DFT results

wurtzite aluminum nitride, H interstitial defect complexed with Al-site Mg, charge -1, spin 1/2, about Cs symmetry, nucleus: N with 4 Al at 1.87 to 1.92 Å and 1 H at 2.14 Å, 2.14 Å from the atom with the most spin
functional: DD-PBE0 on HSE06 geometries
remark: this charge is never the stable one
isotropic hyperfine parameter A_iso of ¹⁴N: 11.1 MHz
¹⁴N dipolar HFCC A_dip (A∥ = A_iso + 2A_dip): 2.89 MHz
e²Qq/h (¹⁴N): -0.13 MHz
Voronoi spin population of the atom: 0.051 electrons